Calculated properties

| Crystal | Symmetry | Case | Theory | Result |
|---|---|---|---|---|
| Tl$_3$MoF$_6$ | I4/m, tetragonal | wavelength: 193 | HSE06 with independent particles | optical absorption coefficient at 193 nm (HSE06 bands) 62.34 per μm; ion-clamped IPA dielectric constant computed on HSE06 bands 3.25 |
| Y2H3F | Pn-3m | - | r²SCAN | cell volume per atom 12.4 A^3/atom |
| Pt$_4$Ge$_3$Sb$_2$Te$_3$ | R3, rhombohedral | temperature: 300, bands: hse06, carriers: holes, doping: 19 | strained cells' stresses (r2SCAN+rVV10) | longitudinal elastic modulus (AMSET input) 223 GPa |
| ZnBeSiTe$_4$ | I$\bar{4}$, tetragonal | - | HSE06 | calculated E$_g$ (direct) 2.45 eV; mass density 5.12 g cm⁻³; energy relative to competing phases 31 meV atom⁻¹ |